Simulation summary

formula	symmetry	case	theory	magnetization M [μB/atom]
ZrTiMoO6	Cm	on the lattice of HfZrMoO6	DFT-LDA	0.22